DFT results

Q: What does PET-OMAD-S (machine-learned potential) give for rhombohedral Ga2AuLa (space group R-3m)?
A: The elastic constant C44 is 39.47 GPa, the Poisson's ratio (Hill average) is 0.337, the longitudinal speed of sound in a polycrystal is 3.510 km/s, the transverse speed of sound in a polycrystal is 1.740 km/s and the elastic Debye temperature is 209.8 K.

Task: estimate the PET-OMat-S (machine-learned potential) result for tetragonal ZnYAlCa (space group P4mm).
Answer: elastic constant C44 41.55 GPa, Poisson's ratio (Hill average) 0.253, longitudinal speed of sound in a polycrystal 4.691 km/s, transverse speed of sound in a polycrystal 2.697 km/s and elastic Debye temperature 307.9 K

Q: What does MACE-MPA-0 (machine-learned potential) give for tetragonal Al2Ir2LaB (space group P4/mmm)?
A: The elastic constant C44 is 67.05 GPa, the Poisson's ratio (Hill average) is 0.289, the longitudinal speed of sound in a polycrystal is 4.763 km/s, the transverse speed of sound in a polycrystal is 2.594 km/s and the elastic Debye temperature is 335.3 K.

Task: estimate the PET-OMAD-S (machine-learned potential) result for Pb2GeSi7 (space group R3m).
Answer: elastic constant C44 24.56 GPa, Poisson's ratio (Hill average) 0.301, longitudinal speed of sound in a polycrystal 4.665 km/s, transverse speed of sound in a polycrystal 2.491 km/s and elastic Debye temperature 288.4 K

Q: What does PET-OMAD-S (machine-learned potential) give for hexagonal Zr3Li (space group P63/mmc)?
A: The elastic constant C44 is 26.50 GPa, the Poisson's ratio (Hill average) is 0.318, the longitudinal speed of sound in a polycrystal is 4.416 km/s, the transverse speed of sound in a polycrystal is 2.281 km/s and the elastic Debye temperature is 278.6 K.

Q: What does SevenNet-0 (machine-learned potential) give for rhombohedral Al2GaIn2N5 (space group R3m)?
A: The elastic constant C44 is 62.87 GPa, the Poisson's ratio (Hill average) is 0.300, the Vickers hardness (empirical estimate) is 11.34 GPa, the longitudinal speed of sound in a polycrystal is 6.957 km/s, the transverse speed of sound in a polycrystal is 3.721 km/s and the elastic Debye temperature is 526.7 K.

Task: estimate the HSE06 result for tetragonal Pb2Tl2KCs (space group P4mm).
Answer: elastic constant C44 4.88 GPa, Poisson's ratio (Hill average) 0.262, longitudinal speed of sound in a polycrystal 1.805 km/s, transverse speed of sound in a polycrystal 1.025 km/s and elastic Debye temperature 98.90 K

Task: estimate the MACE-MPA-0 (machine-learned potential) result for tetragonal ZnAgSbO4 (space group I-4).
Answer: elastic constant C44 18.70 GPa, Poisson's ratio (Hill average) 0.339, longitudinal speed of sound in a polycrystal 3.600 km/s, transverse speed of sound in a polycrystal 1.776 km/s and elastic Debye temperature 230.5 K

Task: estimate the MACE-MPA-0 (machine-learned potential) result for EuLaPt2Zn2 (space group P-3m1).
Answer: elastic constant C44 22.48 GPa, Poisson's ratio (Hill average) 0.376, longitudinal speed of sound in a polycrystal 2.998 km/s, transverse speed of sound in a polycrystal 1.339 km/s and elastic Debye temperature 158.9 K

Task: estimate the SevenNet-l3i5 (machine-learned potential) result for tetragonal PdHfHg (space group P4/nmm).
Answer: elastic constant C44 16.52 GPa, Poisson's ratio (Hill average) 0.376, longitudinal speed of sound in a polycrystal 2.786 km/s, transverse speed of sound in a polycrystal 1.241 km/s and elastic Debye temperature 153.5 K

Q: What does PBEsol give for tetragonal WMoSrBaO8 (space group I-4m2)?
A: The elastic constant C44 is 18.08 GPa, the highest zone-centre vibration of the computed cell is 932.8 cm⁻¹, the energy of mixing from BaSrMo2O8 and BaSrW2O8 in the I-4m2 structure is -1.065 meV/atom, the Poisson's ratio (Hill average) is 0.359, the longitudinal speed of sound in a polycrystal is 4.218 km/s and the transverse speed of sound in a polycrystal is 1.977 km/s.

Q: What does LDA give for cubic RuKCs2H6 (space group Fm-3m)?
A: The elastic constant C44 is 16.11 GPa, the Poisson's ratio (Hill average) is 0.266, the longitudinal speed of sound in a polycrystal is 3.317 km/s, the transverse speed of sound in a polycrystal is 1.873 km/s and the elastic Debye temperature is 245.3 K.

Task: estimate the r2SCAN result for K2GeSnBi2 (space group P3m1).
Answer: elastic constant C44 13.27 GPa, Poisson's ratio (Hill average) 0.246, longitudinal speed of sound in a polycrystal 2.845 km/s, transverse speed of sound in a polycrystal 1.650 km/s and elastic Debye temperature 164.4 K

Task: estimate the MACE-MPA-0 (machine-learned potential) result for CaMg2Cu2 (space group I4/mmm).
Answer: elastic constant C44 21.20 GPa, Poisson's ratio (Hill average) 0.331, longitudinal speed of sound in a polycrystal 4.342 km/s, transverse speed of sound in a polycrystal 2.181 km/s and elastic Debye temperature 264.1 K

Q: What does PBEsol give for rhombohedral In2Zn3Se6 (space group R3)?
A: The elastic constant C44 is 16.98 GPa, the Poisson's ratio (Hill average) is 0.285, the longitudinal speed of sound in a polycrystal is 3.609 km/s, the transverse speed of sound in a polycrystal is 1.978 km/s, the elastic Debye temperature is 224.6 K and the hole mass (harmonic mean over directions) is 0.322 m_e.

Task: estimate the PET-OMat-S (machine-learned potential) result for tetragonal SnZnAg2Te4 (space group I-4).
Answer: elastic constant C44 20.00 GPa, Poisson's ratio (Hill average) 0.333, longitudinal speed of sound in a polycrystal 3.148 km/s, transverse speed of sound in a polycrystal 1.575 km/s and elastic Debye temperature 163.7 K

Task: estimate the PBEsol result for cubic InAgCa2 (space group Fm-3m).
Answer: elastic constant C44 33.78 GPa, Drude plasma energy (mean over directions) 5.485 eV, resistivity times mean free path, ρλ (mean over directions) 11.79 10⁻¹⁶ Ω m², Poisson's ratio (Hill average) 0.298, longitudinal speed of sound in a polycrystal 3.693 km/s and transverse speed of sound in a polycrystal 1.980 km/s

Q: What does rev-vdW-DF2 give for cubic MoTa2Nb (space group Fm-3m)?
A: The elastic constant C44 is 43.10 GPa, the Poisson's ratio (Hill average) is 0.387, the longitudinal speed of sound in a polycrystal is 4.633 km/s, the transverse speed of sound in a polycrystal is 1.993 km/s and the elastic Debye temperature is 259.6 K.

Task: estimate the MACE-MPA-0 (machine-learned potential) result for hexagonal InCuLa (space group P63/mmc).
Answer: elastic constant C44 30.00 GPa, Poisson's ratio (Hill average) 0.271, longitudinal speed of sound in a polycrystal 3.449 km/s, transverse speed of sound in a polycrystal 1.934 km/s and elastic Debye temperature 220.5 K

Task: estimate the PET-OMat-S (machine-learned potential) result for tetragonal AlInCaSe4 (space group I-4).
Answer: elastic constant C44 14.92 GPa, Poisson's ratio (Hill average) 0.302, longitudinal speed of sound in a polycrystal 2.888 km/s, transverse speed of sound in a polycrystal 1.537 km/s and elastic Debye temperature 163.0 K

Task: estimate the PET-OMAD-S (machine-learned potential) result for tetragonal Cu2MoMg (space group P4/mmm).
Answer: elastic constant C44 105.2 GPa, Poisson's ratio (Hill average) 0.327, longitudinal speed of sound in a polycrystal 5.234 km/s, transverse speed of sound in a polycrystal 2.654 km/s and elastic Debye temperature 369.0 K

Task: estimate the MACE-MPA-0 (machine-learned potential) result for Ti2In (space group P63/mmc).
Answer: elastic constant C44 51.82 GPa, Poisson's ratio (Hill average) 0.287, longitudinal speed of sound in a polycrystal 5.544 km/s, transverse speed of sound in a polycrystal 3.029 km/s and elastic Debye temperature 380.1 K

Task: estimate the PET-OMAD-S (machine-learned potential) result for tetragonal Rb2H2S (space group I4/mmm).
Answer: elastic constant C44 8.75 GPa, Poisson's ratio (Hill average) 0.181, longitudinal speed of sound in a polycrystal 3.557 km/s, transverse speed of sound in a polycrystal 2.221 km/s and elastic Debye temperature 258.5 K

Task: estimate the PBEsol result for TaHfWMo (space group F-43m).
Answer: elastic constant C44 61.76 GPa, Poisson's ratio (Hill average) 0.363, longitudinal speed of sound in a polycrystal 4.417 km/s, transverse speed of sound in a polycrystal 2.045 km/s and elastic Debye temperature 266.6 K

Q: What does PET-OMAD-S (machine-learned potential) give for chalcopyrite AgAlS2 (space group I-42d)?
A: The elastic constant C44 is 19.70 GPa, the highest zone-centre vibration of the computed cell is 432.3 cm⁻¹, the Poisson's ratio (Hill average) is 0.382, the longitudinal speed of sound in a polycrystal is 4.897 km/s, the transverse speed of sound in a polycrystal is 2.142 km/s and the elastic Debye temperature is 262.2 K.

Q: What does SevenNet-l3i5 (machine-learned potential) give for Cd4ZnS5 (space group I-4m2)?
A: The elastic constant C44 is 23.16 GPa, the Poisson's ratio (Hill average) is 0.365, the longitudinal speed of sound in a polycrystal is 4.175 km/s, the transverse speed of sound in a polycrystal is 1.923 km/s and the elastic Debye temperature is 220.9 K.

Task: estimate the PBEsol result for tetragonal Hg2Cd2MgSe5 (space group I-4m2).
Answer: elastic constant C44 21.92 GPa, Poisson's ratio (Hill average) 0.367, longitudinal speed of sound in a polycrystal 3.367 km/s, transverse speed of sound in a polycrystal 1.541 km/s and elastic Debye temperature 170.3 K

Q: What does PET-OMat-S (machine-learned potential) give for tetragonal Cu2TiCaGe (space group I-4m2)?
A: The elastic constant C44 is 37.30 GPa, the Poisson's ratio (Hill average) is 0.320, the longitudinal speed of sound in a polycrystal is 4.848 km/s, the transverse speed of sound in a polycrystal is 2.494 km/s and the elastic Debye temperature is 318.2 K.

Task: estimate the PET-OMat-S (machine-learned potential) result for HfNb2C2N (space group P3m1).
Answer: elastic constant C44 178.7 GPa, Poisson's ratio (Hill average) 0.248, longitudinal speed of sound in a polycrystal 6.984 km/s, transverse speed of sound in a polycrystal 4.045 km/s and elastic Debye temperature 589.8 K

Task: estimate the PBEsol result for rhombohedral SnSi7 (space group R3).
Answer: elastic constant C44 57.17 GPa, Poisson's ratio (Hill average) 0.223, Vickers hardness (empirical estimate) 7.886 GPa, longitudinal speed of sound in a polycrystal 6.567 km/s, transverse speed of sound in a polycrystal 3.922 km/s and elastic Debye temperature 482.0 K

Task: estimate the WC result for cubic Zn3MgSe4 (space group P-43m).
Answer: elastic constant C44 29.48 GPa, Poisson's ratio (Hill average) 0.321, longitudinal speed of sound in a polycrystal 4.141 km/s, transverse speed of sound in a polycrystal 2.127 km/s and elastic Debye temperature 246.0 K

Task: estimate the PET-OMat-S (machine-learned potential) result for tetragonal AlGa2InSb4 (space group I-4).
Answer: elastic constant C44 32.20 GPa, Poisson's ratio (Hill average) 0.261, Vickers hardness (empirical estimate) 3.805 GPa, longitudinal speed of sound in a polycrystal 3.929 km/s, transverse speed of sound in a polycrystal 2.234 km/s and elastic Debye temperature 233.9 K